DFT results

- tetragonal Ir2SrGeSi [I4mm]: r²SCAN interband ε2 (3 eV) 12, interband ε2 (5 eV) 7.4
- tetragonal Pt9TiHf2 [P4/mmm]: r²SCAN interband ε2 (3 eV) 30, interband ε2 (5 eV) 10
- hexagonal gallium(III) sulfide [P6122]: r²SCAN nearest neighbours (Ga–S) 2.21 Å
- orthorhombic AuK2CsO2 [Pnma]: r²SCAN electron density of states mass 4.8 m_e, effective density of conduction states at 300 K 2.6e+20 per cm³, distance to the next conduction band 0.00 eV, hole mass 17 m_e, hole density of states mass 21 m_e, effective density of valence states at 300 K 2.4e+21 per cm³
- Li2ZnF4 [C2/m]: r²SCAN field gradient Vzz (Li) 0.09 ×10²¹ V/m², field gradient's asymmetry (Li) 0.89, quadrupole coupling size (Li) 0.087 MHz, highest NQR line (Li) 0.049 MHz, field gradient Vzz (Zn) 3.17 ×10²¹ V/m², field gradient's asymmetry (Zn) 0.47
- orthorhombic PtMgO2 [Cmmm]: HSE06 computed band gap 0.00 eV
- orthorhombic AmBS3 [Pna21]: r²SCAN volume 20.1 Å³/atom
- tetragonal SnLa2Se [I41/amd]: r2SCAN+rVV10 field gradient Vzz (La) 7.99 ×10²¹ V/m², field gradient's asymmetry (La) 0.67, quadrupole coupling size (La) 39.8 MHz, highest NQR line (La) 8.12 MHz, field gradient Vzz (Sn) -2.09 ×10²¹ V/m², field gradient's asymmetry (Sn) 0.00
- TiRu4Sn3 [I4/mmm]: r²SCAN reflectance (450 nm) 52 %, reflectance (550 nm) 52 %, reflectance (633 nm) 50 %, reflectance (650 nm) 49 %
- orthorhombic Fe7MnCa2Sr6O24 [Cmm2]: r2SCAN+U mean Bader charge (Sr) 1.63 e, mean Bader charge (Ca) 1.65 e, mean Bader charge (Mn) 1.97 e, mean Bader charge (Fe) 1.97 e, mean Bader charge (O) -1.20 e
- La2Pd2Cu [Immm]: r²SCAN field gradient Vzz (La) -6.07 ×10²¹ V/m², field gradient's asymmetry (La) 0.97, quadrupole coupling size (La) 30.2 MHz, highest NQR line (La) 5.82 MHz, field gradient Vzz (Pd) 15.7 ×10²¹ V/m², field gradient's asymmetry (Pd) 0.27
- orthorhombic Pt5RuHf2 [Pbam]: r²SCAN interband ε2 (0.5 eV) 42, interband ε2 (0.75 eV) 32, interband ε2 (1 eV) 27, interband ε2 (1.25 eV) 20, interband ε2 (1.5 eV) 18, interband ε2 (2 eV) 22